Crystal	Case	Functional	Result
second transition state in the aqueous cleavage of the P-O bond of PO(OH)2-OSi(OH)3 (a cluster model of phosphosilicate glass) by HF with H3O⁺	3 further explicit waters, etchant at 1 mol/L, its parts already together, associative path; at this point: H transfer	B3LYP-D4/C-PCM	P-O distance (bond to the leaving group) 1.655 Å; magnitude of the imaginary frequency 483 cm-1
the second transition state in the aqueous cleavage of the P-O bond of PO(OH)2-OPO(OH)2 (a cluster model of phosphosilicate glass) by HF	3 further explicit waters, etchant at 1 mol/L, associative path; at this point: H transfer	B3LYP-D4/C-PCM	P-O distance (bond to the leaving group) 1.779 Å; magnitude of the imaginary frequency 827 cm-1
gaseous PO2⁺	singlet, cation of: phosphorus dioxide	ωB97X-D3(BJ)	P-O distance (center to ligand) 1.428 Å; O-P-O angle 180 degrees